formula & symmetry & method & result & measured \\
\hline
orthorhombic Nb$_2$O$_7$PbRb$_2$ & #44 & r2SCAN shifted to the HSE06 gap & refractive index for 589 nm light polarised parallel to the a-axis 2.14; refractive index for 589 nm light polarised parallel to the b-axis 2.18; refractive index for 589 nm light polarised parallel to the c-axis 2.12 & - \\
C4H4BrKN2O3 & P21/c & r2SCAN+rVV10 shifted to the HSE06 gap & refractive index for 589 nm light polarised parallel to the b-axis 1.58; n(589 nm) at 5° from c 1.74; n (λ = 589 nm, E nearly ⊥ bc) 1.82 & - \\
monoclinic C$_5$H$_6$N$_2$O$_4$ & #15 & r2SCAN+rVV10 shifted to the HSE06 gap & refractive index for 589 nm light polarised parallel to the b-axis 1.66; n(589 nm) at 49° from c 1.71; refractive index at 589 nm in a direction 33° from the a axis 1.84 & - \\
triclinic C$_9$H$_8$O$_4$ & #2 & r2SCAN+rVV10 shifted to the HSE06 gap & refractive index at 589 nm in a direction 48° from the a axis 1.64; refractive index at 589 nm in a direction 41° from the b axis 1.67; n(589 nm) at 47° from c 1.80 & - \\
tetragonal BaCaF$_4$ & #123 & r2SCAN shifted to the HSE06 gap & ordinary refractive index at 589 nm 1.50; refractive index for 589 nm light polarised parallel to the c-axis 1.51 & - \\
orthorhombic Fe$_4$O$_5$ & #63 & r2SCAN+U shifted to the HSE06 gap & refractive index for 589 nm light polarised parallel to the a-axis 2.73; refractive index for 589 nm light polarised parallel to the b-axis 2.10; refractive index for 589 nm light polarised parallel to the c-axis 2.13 & - \\
triclinic AuO$_2$Pb & #2 & r2SCAN shifted to the HSE06 gap & refractive index at 589 nm in a direction 41° from the a axis 2.59; refractive index at 589 nm in a direction 30° from the b axis 2.92; n(589 nm) at 31° from c 3.08 & - \\
YAM (YAM) & - & r2SCAN shifted to the HSE06 gap & refractive index for 589 nm light polarised parallel to the c-axis 1.83; refractive index for 589 nm light polarised parallel to the b-axis 1.84; index of refraction for 589 nm light polarized perpendicular to the bc-plane 1.84 & Y4Al2O9 (phase not stated): refractive index 1.76 (sputtered film, middle of transparent range) \\
hexagonal Ce$_2$Cl$_3$I$_3$ & #174 & r2SCAN+U shifted to the HSE06 gap & ordinary refractive index at 589 nm 2.06; refractive index for 589 nm light polarised parallel to the c-axis 2.11 & - \\
Ag3Bi3GeS8 & R-3m & r2SCAN shifted to the HSE06 gap & ordinary refractive index at 589 nm 4.07; refractive index for 589 nm light polarised parallel to the c-axis 3.68 & - \\
monoclinic CsHPS$_3$ & #8 & r2SCAN+rVV10 shifted to the HSE06 gap & refractive index for 589 nm light polarised parallel to the b-axis 2.10; refractive index at 589 nm in a direction 39° from the a axis 2.11; n(589 nm) at 48° from c 2.20 & - \\
tetragonal niobium oxytribromide (NbOBr$_3$) & #113 & r2SCAN+rVV10 shifted to the HSE06 gap & ordinary refractive index at 589 nm 2.54; refractive index for 589 nm light polarised parallel to the c-axis 2.26 & - \\
monoclinic BiCaCuSe$_3$ & #11 & r2SCAN+rVV10 shifted to the HSE06 gap & n (λ = 589 nm, E nearly ⊥ bc) 3.46; refractive index for 589 nm light polarised parallel to the b-axis 3.47; n(589 nm) at 6° from c 3.68 & - \\
Ca2LaSbO6 & R-3 & r2SCAN shifted to the HSE06 gap & ordinary refractive index at 589 nm 1.91; refractive index for 589 nm light polarised parallel to the c-axis 1.87 & - \\
clinoatacamite (copper oxychloride) & - & r2SCAN shifted to the HSE06 gap & n(589 nm) at 29° from c 1.82; refractive index for 589 nm light polarised parallel to the b-axis 1.88; refractive index at 589 nm in a direction 56° from the a axis 1.90 & refractive index 1.848 (clinoatacamite, at 589 nm, greatest principal value) \\
orthorhombic bismuth titanate & #41 & r2SCAN shifted to the HSE06 gap+SOC & refractive index for 589 nm light polarised parallel to the a-axis 2.58; refractive index for 589 nm light polarised parallel to the b-axis 2.50; refractive index for 589 nm light polarised parallel to the c-axis 2.50 & Bi4Ti3O12 (phase not stated): refractive index 2.59 (single crystal) \\